When Mg at the As position in AsFO (space group No. 14) (substituted fraction x = 1/8) is calculated with r2SCAN+D3(BJ), the energy of substitution is -1.87 eV.

When YSc3CNS2 (space group C2/m) is calculated with PET-OMat-S (machine-learned potential), the aggregate shear-wave velocity VS is 4.535 km s⁻¹ and the θD from elastic constants is 595.0 K.

In experiments on bulk AlTi (phase not stated), the band gap is 0 eV (metallic, no gap). We ran HSE06 hybrid DFT on the (010) AlTi surface (space group No. 51) (9.7 Å thick film) and found that its computed energy gap is 0.00 eV.

When a free-standing 2D crystal of Se4SnZr (space group No. 13) (layer count 1) is calculated with vdW-DF2, the valence band maximum below the vacuum level is 6.47 eV.

We ran DFT-LDA on the (010) O2Y surface (space group No. 12) (5.6 Å thick film) and found that its valence band maximum below the vacuum level is 3.98 eV.

When Sc at the Zr position in Hf2S4Se2Zr (space group No. 1) (substituted fraction x = 1/4) is calculated with PET-OMat-S+D3(BJ) (machine-learned potential), the energy of substitution is 0.02 eV.

When Ta substituting for Sn in rock-salt SnSe (space group Fm-3m) (1 in 16) is calculated with r2SCAN meta-GGA (remark: doubtful: the moment doesn't fit the electron count, so bands are partly filled on this k-mesh), the total magnetic moment per cell is 2.235 μB and the maximum local spin moment is 1.289 μB.

We ran HSE06 hybrid DFT on the (010) surface of BaCa3Ge2 (space group Pmc21) (9.0 Å film) and found that its mean NN distance is 3.068 angstrom, its z_max − z_min of the slab's atomic positions is 7.391 angstrom and its shortest interatomic distance is 3.010 angstrom.

We ran r2SCAN meta-GGA on the (11-20) EuPPd surface (space group No. 194) (6.2 Å thick film) (remark: doubtful) and found that its DOS near EF (about ±0.2 eV) is 1.445 states/eV per atom.

We ran AM05 on a neutral Sr monovacancy in AuSbSr2 (space group No. 123) (32-atom cell, chemical potentials of the pure elements) (remark: doubtful: it includes the strain energy of another functional's geometry) and found that its formation energy is 2.92 eV.

We ran r2SCAN meta-GGA on SrY3Zn4 (space group P4/mmm) and found that its a is 5.147 angstrom and its c is 7.236 angstrom.

We ran HSEsol on the (110) surface of Au4Si (space group I-42m) (15.9 Å film) and found that its computed energy gap is 0.00 eV.

We ran r2SCAN meta-GGA on the (001) CuLaZr surface (space group No. 63) (9.9 Å thick film) and found that its surface energy is 1.20 J/m2.

When Pd3Ta2 (space group No. 139) is calculated with SevenNet-l3i5 (machine-learned potential) (remark: without LO-TO splitting), the highest optical phonon frequency at Γ is 183 cm^-1.

When the (10-10) Al3PdSc3Si2 surface (space group No. 189) (5.7 Å thick film) is calculated with WC, the DOS near EF (about ±0.2 eV) is 0.415 states/eV per atom.

When Bi at the Mg position in MgPb2S4Sn (space group No. 2) (substituted fraction x = 1/4) is calculated with AM05, the computed max. energy gap near EF is 0.263 eV and the computed E_LUMO − E_HOMO is 0.000 eV.

When Te substituting for Bi (site 1 of 2) in SiBi4Se7 (space group P-3m1) (1 in 12) is calculated with r2SCAN+rVV10, the a is 4.130 angstrom, the c is 22.59 angstrom, the mean distance between the dopant and its 6 nearest neighbours is 3.038 angstrom and the change in cell volume per atom is 1.370 %.

When Nb at the Hf position in a sheet of ordered Hf0.5Ti0.5S2 (substituted fraction x = 1/6) is calculated with r2SCAN meta-GGA, the computed max. energy gap near EF is 0.663 eV and the computed E_LUMO − E_HOMO is 0.000 eV.

When Pt substituting for Al (next to 6 Al and 8 Ru) in Ru2Al3 (space group I4/mmm) (3.7% Pt) is calculated with r2SCAN+D3(BJ)+SOC, the DOS near EF (about ±0.4 eV) is 0.269 states/eV per atom.

We ran PET-OMat-S (machine-learned potential) on a neutral Al monovacancy in L21 AlCu2Hf (32-atom cell, chemical potentials of the pure elements) and found that its formation energy is 2.69 eV.

When the (110) Ni3Rb2S4 surface (space group No. 69) (5.0 Å thick film) is calculated with DFT (PBEsol), the surface energy is 0.81 J/m2.

We ran HSE06 hybrid DFT on the neutral N self-interstitial in ordered Hf0.5Ti2.5NbN4 (space group No. 139) (simulation box of 32 atoms) and found that its DOS near EF (about ±0.4 eV) is 0.323 states/eV per atom.

When Ga at the As position (8-fold site) in As2Ta (space group No. 12) (substituted fraction x = 1/32) is calculated with DFT (PBEsol), the computed E_LUMO − E_HOMO is 0.000 eV.

When Ga2AlNP2 (space group I-4m2) is calculated with DFT (PBEsol), the mean atomic volume is 17.0 Å3/atom.